First-principles data

At the ωB97M-V/SMD//B3LYP-D4 with no outer waters level, the aqueous conversion of [Pt(C2H7NO)2]²⁺ (square planar, singlet, ligand bound by 2 alcohol OH and 2 amine N, protonated at coordinated alcohol O ×2) to [Pt(C2H7NO)2(H2O)]²⁺ (square planar, singlet, ligand bound by 1 alcohol OH and 2 amine N, protonated at alcohol O and coordinated alcohol O) (balanced by liquid water; ligand, in any protonation state: ethanolamine) (remark: not checked against measurements) shows a standard free energy change ΔG° at 25 °C of 8.6 kJ/mol.

According to r2SCAN, a Ga atom (bonded to 4 O; 3.71 Å from the defect) at two interstitial H from a split H2 (charge 0; as one H on metal and a hydroxyl; the metals nearest to either H are In at 1.8 Å, Ga at 2.3 Å, In at 2.7 Å, In at 2.7 Å and In at 2.8 Å) in amorphous indium-gallium oxide (1:1 In:Ga) (remark: such values missed their lab check; a learned potential made the glass) has a nuclear quadrupole coupling constant C_Q of ⁷¹Ga of 18.1 MHz and a quadrupolar asymmetry parameter η_Q of 0.41.

At the r2SCAN level, one O atom captured by the Ti monovacancy in intermetallic RuTi in Pm-3m (O next to 1 Ru and 4 Ti, one Ru atom moved from its own site to a site of Ti) shows an O LVM energy (lowest of 3 modes, fixed host) of 52 meV, a ħω_2 of O in the frozen host (ω_1 ≤ ω_2 ≤ ω_3) of 58 meV and a highest vibrational mode energy ħω of O (host atoms fixed) of 66 meV.

According to r2SCAN + Landauer transport, Ru at the Σ7 (111) twist grain boundary of fcc Cu (substituting for Cu, 0.86 solute atoms per nm²) (remark: this method missed its lab check on pure metals' clean boundaries; the solute hardly binds there; the solute's site lies off the boundary plane; the solute changed the boundary's structure; may not be converged) has a RA_doped − RA_clean of 0.137 fΩ m², a specific resistance of 0.241 fΩ m², a mean electron reflectivity of 21.2 % and an area-normalized Landauer conductance of 0.8801 ×10¹⁵ S/m².

At the harmonic transition-state theory on RPBE//rev-vdW-DF2 level, the reaction Ru(chd)(CO)3* → Ru(chd)(CO)2* + CO* on Ru(10-15) precovered with 5.9 NH per nm² (1.69 nm² cell, chd: 1,3-cyclohexadiene) (remark: the layer rearranges into a higher form than its reference, and a lower one may exist; an adsorbed state may be short-lived; the search may have missed a lower arrangement of the layer; may be too fast, as any rise to the separated fragments isn't counted) shows a log10 of the rate constant of the forward reaction in s⁻¹ at 200 °C of 11.4, a log10 of the rate constant of the forward reaction in s⁻¹ at 300 °C of 11.7 and a log10 of the rate constant of the forward reaction in s⁻¹ at 400 °C of 12.0.

At the rev-vdW-DF2 level, CCF3 adsorbed on the Ir(100) surface shows a nearest-neighbour C_ads–Ir_surf distance of 2.15 Å, a carbon–carbon bond length in the adsorbate of 1.52 Å and an adsorbate C–F bond length of 1.36 Å.

According to r2SCAN, an O atom (bonded to 4 Ga; to 3 Ga without the defect; 3.19 Å from the defect) at an O vacancy (charge 0; the missing O was bonded to 3 Ga; nearest metals Ga at 1.6 Å, Ga at 1.7 Å, Zn at 3.4 Å, Zn at 3.4 Å and Ga at 3.5 Å) in amorphous Ga-Zn oxide (Ga:Zn = 2:1) (remark: such values missed their lab check; a learned potential made the glass; includes a lasting rearrangement of the glass) has a NQCC C_Q for ¹⁷O of -1.79 MHz and a quadrupolar asymmetry parameter η_Q of 0.86.

At the rev-vdW-DF2 level, NiCl2 adsorbed on Ni-terminated δ-Ni2Si(100) (axes b < a < c) precovered with 22.9 Ni per nm² (1.05 nm² cell) (remark: a bond is so stretched that an adsorbate may be little more than its pieces; an adsorbed state may be short-lived; it may split as it lands) shows a q_Bader(ads) of -0.72 e, an adsorption-induced work function change of 0.25 eV and a maximum harmonic vibrational wavenumber of the adsorbate of 249 cm⁻¹.

According to transition-state theory on HSE06-D3(BJ)//r2SCAN+rVV10 with a CCSD(T) cluster correction, the etch step (*N)2(*NH)SiF + HF(g) → (*N)2SiF2···*NH2 (HF adding across the Si-N back bond (to *NH)) on OH/NH-terminated β-Si3N4(0001) (6.0 OH/nm², 6.0 NH/nm²) (1.50 nm² cell) (remark: r2SCAN+rVV10 missed its lab check on barriers; the surface is metastable, as it has a lower form) has a log10 of the rate constant in s⁻¹ for reaction from the adsorbed state at 25 °C of -13.6, a log10 of the rate constant in s⁻¹ for reaction from the adsorbed state at 250 °C of -2.5 and a log10 of the rate constant in s⁻¹ for reaction from the adsorbed state at 600 °C of 3.4.

According to r2SCAN+rVV10, a loss peak (mostly the O-H stretch of hydrogen-bonded OH bonded to two Hf) in the infrared difference spectrum (after less before, reacting groups only, field normal to the surface, 20 cm-1 line width) of the step O-H* + GaEt3 → O-GaEt2* + C2H6 on hydroxylated m-HfO2(-111) with 2.3 terminal and 2.3 bridging OH groups per nm² (1.3 nm² cell) (remark: such values missed their lab check in r2SCAN+rVV10; the product may have lower forms) has a harm. freq. of 3112 cm⁻¹.

According to HSE06, Mg on Si's site next to S on C's site in 4H-SiC in P63mc (4H polytype, charge +1, spin 1/2, on the quasi-cubic site of C and the quasi-cubic site of Si, about C1 symmetry, nucleus: Mg with 4 C at 2.02 to 2.57 Å and 1 S at 2.36 Å, part of the defect, 2.1 Å from the atom with the most spin) (remark: rough, as it's sensitive to the k-mesh; the isotropic part lacks core polarization) has a ²⁵Mg Fermi contact term a_iso of 7.09 MHz and a ²⁵Mg axial hyperfine parameter b (A∥ = a + 2b) of -3.88 MHz.

At the DD-PBE0 on HSE06 geometries level, the complex formed by a Ti substitutional on Hf and a H interstitial defect in HfZrO4 (HZO) in Pc (polar orthorhombic phase, Hf and Zr in alternate (001) planes, charge -3, spin 1, about C1 symmetry, nucleus: Hf with 7 O at 2.04 to 2.28 Å, 3.53 Å from the atom with the most spin) (remark: hardly checked against measurements for such a metal; the isotropic part lacks core polarization) shows a Hf-177 isotropic HFCC of 2.44 MHz and a ¹⁷⁷Hf anisotropic hyperfine parameter b (A∥ = a + 2b) of 0.14 MHz.

At the r2SCAN on r2SCAN+rVV10 geometries level, a C atom (bonded to 3 H and N; one of 8 alike) of intact adsorbed Hf(NMe2)4 on bare β-Ga2O3(010) (coverage 0.73 per nm²) (remark: the surface is metastable, as it has a lower form; partly dissociated, with a bond stretched by over 18%; a bond of the surface opens) shows a ground-state Bader charge of C of 0.28 e, a C Bader charge (core-hole state, incl. hole charge) of -0.82 e, a ΔN_Bader of the adsorbate (core-hole state minus ground state, overestimates charge transfer) of 0.16 and a highest minus lowest initial-state C 1s core-level shift (CLS) among like atoms of 0.88 eV.

At the HISS + transition-state theory with r2SCAN prefactors level, H_i in a-SnO2 (156-atom sample no. 2) (remark: a learned potential made the glass; the activation energy is too high, to judge by measurements on In-Ga-Zn oxides) shows an E_a(D) of the defect (q = +1, 100–400 °C) of 1.79 eV and a log10 of the Arrhenius prefactor of the diffusivity in cm²/s for charge +1 between 100 and 400 °C of -0.7.

According to PBEsol ΔSCF on HSE06 geometries, an O atom (bonded to 2 Al at 1.74 to 1.79 Å with an angle of 116°; 3.2 Å from the defect's centre; 3.1 Å into the amorphous Al2O3 from the interface at the Si face (0001) of 4H-SiC) at an O vacancy (charge 0; 2.9 Å into the amorphous Al2O3 from the interface at the Si face (0001) of 4H-SiC) in a stack of Al2O3 layer on the 4H-SiC(0001) surface (remark: atoms' shifts narrowly missed their lab check; one small model of the interface) has an O 1s CLS vs. mean BE inside defect-free a-Al2O3 of -1.37 eV, an initial-state contribution to the O 1s core-level shift relative to the mean line position inside defect-free amorphous Al2O3 of -0.80 eV and a final-state contribution to the O 1s core-level shift relative to the mean line inside defect-free amorphous Al2O3 of -0.57 eV.

At the r2SCAN+rVV10 level, a parallel bilayer of CdI2-type ZnBr2 on GaSe with its upper layer shifted 7/12 of the cell's long diagonal from AbbA AbC stacking (sites lettered from the bottom, anions in capitals, strained to a common lattice, AbbA BcA is at 1/3) (remark: not checked against measurements) shows an energy difference from the AbbA BcA-stacked bilayer of 8.18 meV per unit cell, an interlayer spacing d (between the facing atomic planes) of 3.378 Å and a dipole potential step (upper vacuum relative to lower vacuum) of 77.4 mV.

According to transition-state theory on r2SCAN+rVV10, the etch step (*O)SiF3 + HF(g) + HF(g) → *OH + HF(g) + SiF4(g) (HF breaking the last Si-O back bond, with a second HF as the proton's relay; once the site has reacted with 2 HF) on a-SiO2 (1.4 free OH nm⁻²) (at the Si that starts bonded to F at 1.56, F at 1.57, F at 1.58 and O at 1.59 Å, whose 1.59 Å bond breaks, 1.45 nm² cell) (remark: this method missed its lab check on barriers; a higher saddle may lie on the way; one patch of a glass that a learned potential made; one site of one small amorphous model; the products lie above the transition state; the surface is metastable, as it has a lower form) has a log10 of the rate constant in s⁻¹ for reaction from the adsorbed state at 25 °C of -3.1, a log10 of the rate constant in s⁻¹ for reaction from the adsorbed state at 250 °C of 3.1 and a log10 of the rate constant in s⁻¹ for reaction from the adsorbed state at 600 °C of 6.4.

According to r2SCAN, an ordered alloy with yttrium at a site fraction x = 1/8 on the indium sublattice of InP (indium phosphide) in F-43m (neutral In7YP8 cell of symmetry F-43m, in tension along [111], other stresses relaxed) has a true axial stress σ_t under 15% tensile strain of 10.7 GPa, a true axial stress σ_t under 15.8% tensile strain of 10.7 GPa, a true axial stress σ_t under 16.2% tensile strain of 10.7 GPa, a true axial stress σ_t under 16.9% tensile strain of 10.5 GPa and a true axial stress σ_t under 17.5% tensile strain of 10.2 GPa.

At the transition-state theory on RPBE//r2SCAN+rVV10 level, the etch step (*Si)Si(OH)3 + H2O(g) → *SiH + Si(OH)4(g) (H2O breaking the last Si-Si back bond; once the site has reacted with 2 H2O) on Si0.5Ge0.5(100)-(2×1), with one H on each dimer atom (at the Si that starts bonded to O at 1.63, O at 1.64, O at 1.64 and Si at 2.35 Å, whose 2.35 Å bond breaks, 1.22 nm² cell) (remark: r2SCAN+rVV10 missed its lab check on barriers; one random arrangement of the alloy) shows a log10 of the forward rate per vacant site (s⁻¹) from the gas at a reactant partial pressure of 1 Torr and 25 °C of -19.1, a log10 of the forward rate per vacant site (s⁻¹) from the gas at a reactant partial pressure of 1 Torr and 250 °C of -10.1, a log10 of the forward rate per vacant site (s⁻¹) from the gas at a reactant partial pressure of 1 Torr and 600 °C of -5.2 and a log10 of the rate constant in s⁻¹ for reaction from the adsorbed state at 25 °C of -10.9.

According to DD-r2SCAN, Zn on Si's site next to interstitial Ni in diamond cubic Si in Fd-3m (in its lowest form at each charge) (remark: the spin is unsure) has an acceptor level (0/−) above E_v of 0.58 eV, a ∂(ε(0/-1) − E_VBM)/∂P of 16 meV/GPa and a pressure coefficient of the energy separation from the (0/-1) level up to the CBM of -33 meV/GPa.

At the PBEsol on HSE06 geometries level, the complex formed by a Ge substitutional on Al and an Y substitutional on Al in AlN (aluminum nitride) (charge 0, spin 1/2, about C1 symmetry, nucleus: Y with 5 N at 2.16 to 2.93 Å, part of the defect, 2.92 Å from the atom with the most spin) (remark: this charge is never the stable one) shows a Voronoi spin population of the atom of 0.102 electrons.

According to PBE0-D3(BJ)//ωB97X-D3(BJ), the insertion channel of the gas-phase GeH2 + BCl3 reaction leading to BCl2GeH2Cl has a ΔH_rxn at 298 K of -157.0 kJ/mol.

According to r2SCAN + Landauer transport, H at the Σ3 (112)[1-10] symmetric tilt grain boundary in fcc Al (interstitial, 1.28 solute atoms per nm²) (remark: this method missed its lab check on pure metals' clean boundaries; the solute changed the boundary's structure; may not be converged) has a RA_doped − RA_clean of 0.010 fΩ m², a specific resistance of 0.348 fΩ m², a mean electron reflectivity of 33.0 % and an area-normalized Landauer conductance of 0.9488 ×10¹⁵ S/m².

According to harmonic transition-state theory on RPBE//rev-vdW-DF2, the reaction Hf(MeCp)(CH3)* → Hf(CH3)* + (MeCp)* on Hf/N-terminated HfN(100) (remark: DFT didn't follow the whole path) has a log10 of the rate constant of the forward reaction in s⁻¹ at 200 °C of -9.3, a log10 of the rate constant of the forward reaction in s⁻¹ at 300 °C of -5.5, a log10 of the rate constant of the forward reaction in s⁻¹ at 400 °C of -2.8 and a log10 k_b (s⁻¹ per site, unit coverages) at 300 °C of 7.7.